DFT results

[MS1] U2N3 in P-3m1, No. 164: electronic density of states near the Fermi level (within about 0.2 eV) = 0.760 states/eV per atom, near-EF spin polarization = 99.10 %, maximum local spin moment = 1.526 μ_B
[PBEsol] Mg5Au6Ga in Immm, (001) surface, 20.8 Å film: electronic density of states near the Fermi level (within about 0.2 eV) = 0.270 states/eV per atom
[rVV10] TiPt2Se3Te3 in P3m1, No. 156, Bi incorporated on the Te sublattice (BiTe) (site 3 of 3), on 1 of 12 sublattice sites: ΔE_sub = 0.21 eV
[PET-OMat-S (machine-learned potential)] (010)-oriented monoclinic Pt3Si surface, 11.7-Å-thick slab: surface energy σ = 1.51 J m⁻²